Simulation summary

| Compound | Space group | Case | Functional | Remark | Formation energy [eV] |
|---|---|---|---|---|---|
| rhombohedral BiFeO3 | R3c | neutral O vacancy, 40-atom cell, from the pure elements | GGA-PBEsol | - | 3.48 |
| SiGe | Pmma | F_i^0 center, +3% biaxial strain in the (010) plane (cubic {110}), 32-atom supercell, Si-rich conditions | LDA | doubtful: it includes the strain energy of another functional's geometry | -2.41 |